ordered RhCd0.5Zn1.5 (Cmmm, no. 65); r2SCAN+D3(BJ); E_f -0.33 eV/atom
ordered Zn0.5Cd0.5AlAsO (P2_1, no. 4); optPBE-vdW; E_f -1.09 eV/atom
ordered Zn0.5Cd0.5SiP1.5As0.5 (P1, no. 1); HSE (remark: doubtful: it includes the strain energy of another functional's geometry); E_f -0.30 eV/atom
ordered Cd0.2Zn0.8Te (P3m1, no. 156); MACE-MPA-0 (machine-learned potential); E_f -0.48 eV/atom
ordered MgHf0.5Zr0.5N2 (P2/m, no. 10); MS1; E_f -1.48 eV/atom
Ba6In2ON (Fm-3m, no. 225); HSE; E_f -0.83 eV/atom
CdIn2GeN4 (I-42m, no. 121); PET-MAD-S 1.6+D3(BJ) (machine-learned potential); E_f -0.16 eV/atom
ordered Ba0.5Ca0.5CuGa (P-3m1, no. 164); GGA-PBEsol; E_f -0.26 eV/atom